With MS1, we obtain for Ag₃AlSn₂Sr₆ in C2, monoclinic (+2% strain along [001], no Poisson relaxation) a calculated band gap of 0.0 eV.

With HSE12s+SOC, we obtain for YZrNi4Al2 in P-6m2 a calculated band gap of 0.0 eV.

With HSEsol, we obtain for GaN in P42/mnm (at 4 GPa) a calculated band gap of 3.3 eV. In experiments on GaN (2H, P63mc) at ambient pressure, the band gap is 3.4 eV.

Calculations on AgPtZr in I4mm, tetragonal with hybrid DFT (HSE06) yield a lowest zone-centre optic mode frequency (negative when imaginary) of 114.8 cm⁻¹.

Calculations on In₂O₃ in C2/m, monoclinic with hybrid DFT (HSE06) yield a shortest In nearest-neighbour distance of 2.082 angstrom and a longest In bond length in the first coordination shell of 2.504 angstrom.

Calculations on SrCaAg2Cu2Si4 in C222 with PET-OMAD-S (machine-learned potential) yield an isotropic aggregate VS of 2.986 km/s and a ΘD (elastic) of 379.1 K.

Calculations on Cr2InB2 in Cmmm with SevenNet-l3i5 (machine-learned potential) yield a frequency of the highest optical mode at Γ in the computed cell of 961.4 cm⁻¹.

With HSE03, we obtain for CaCu₄In in F-43m, cubic (+1.5% strain along [001], no Poisson relaxation) (remark: without LO-TO splitting) a top zone-centre optical mode of 224 cm⁻¹.

Calculations on ordered Sc₀.₆₂₅Al₀.₃₇₅N in Immm, orthorhombic with DD-r2SCANH yield a calculated min. direct gap of 1.687 eV.

Calculations on Ag₂BInS₄ in I-4, tetragonal with r2SCAN+D3(BJ) yield a lowest zone-centre optic mode frequency (negative when imaginary) of 23.65 cm⁻¹, a mean electronic dielectric constant ε∞ of 6.839 and a n_avg (long-wavelength limit, mean over directions) of 2.615.

With hybrid DFT (HSE06), we obtain for In5P2Sb3 in Imm2 a calculated min. direct gap of 0.311 eV.

With DFT-PBEsol, we obtain for LuPdSi in P6₃/mmc, hexagonal (remark: doubtful) a density of states within about 0.2 eV of the Fermi energy of 0.561 states/eV per atom.

Calculations on AlNbPt in F-43m, cubic with HSE12 yield a CBM effective mass of 0.15 m_e.

With DFT-PBEsol, we obtain for Al₃Bi₂InP₂ in Cmm2, orthorhombic a bulk elastic modulus of 57 GPa.

With DFT-PBEsol, we obtain for Sr2Hf3S8 in C2/m (at 4 GPa) (remark: without LO-TO splitting) a top zone-centre optical mode of 373 cm⁻¹.

With DFT-PBEsol, we obtain for Sc2InAlN4 in R-3m an elastic modulus C13 of 102.9 GPa, an elastic modulus C33 of 422.8 GPa, an elastic modulus C44 of 107.1 GPa, a Poisson's ratio νH in the Hill approximation of 0.257, a longitudinal wave velocity of the polycrystalline aggregate of 8.282 km/s and an isotropic aggregate VS of 4.738 km/s.

Calculations on AlGaIn₂P₃Sb in Cm, monoclinic with mBJ yield a calculated min. direct gap of 0.988 eV.

With r2SCAN+SOC, we obtain for Ga₂YZn₂ in I4/mmm, tetragonal a ΔEf of -0.5 eV atom⁻¹.

With optB88-vdW, we obtain for Fe₅Mn₃ in R32, rhombohedral a density of states within about 0.4 eV of the Fermi energy of 1.808 states/eV per atom, a spin polarization near EF of 11.74 % and a maximum atom-resolved spin moment of 2.549 μ_B.

Calculations on Cu₃Ti₄W in P4/mmm, tetragonal with DFT-PBEsol (remark: doubtful) yield a net magnetic moment μ of 0.2 Bohr magnetons per atom.

With PBEsol+DMFT, we obtain for F₂LiMn₃S₄ in P-3m1, trigonal (+1% strain applied along the [11-20] axis) a long-time d-shell moment in the paramagnet (maximum over sites) of 4.640 μ_B and a largest instantaneous d-shell magnetic moment of 4.678 μ_B.

Calculations on wurtzite BeS in P63mc with PET-OMat-S (machine-learned potential) (remark: without LO-TO splitting) yield a top zone-centre optical mode of 605 cm⁻¹.

With hybrid DFT (HSE06), we obtain for AsBr₃Sr₃ in Pm-3m, cubic a calculated min. direct gap of 2.304 eV.

With PBEsol+D3, we obtain for ordered Al₂Se₁.₅S₁.₅ in Cm, monoclinic (remark: doubtful: it includes the strain energy of another functional's geometry) a ΔEf of -1.0 eV atom⁻¹.